{"compound": "Nb5Cu4Si4", "space_group": "I4/m, No. 87", "system": "biaxially strained by +0.5% in the (001) plane", "method": "GGA-PBE", "a [Å]": 10.29, "lattice parameter c [Å]": 3.596, "density [g/cm³]": 7.255, "mean nearest-neighbor separation [Å]": 2.450, "minimum first-shell coordination distance d_min of Si [Å]": 2.345, "d_max from Si to its first coordination shell [Å]": 2.804, "measured": "unstrained Nb5Cu4Si4 (tetragonal, I4/m): a = 10.191, c = 3.6 Å (X-ray diffraction)"}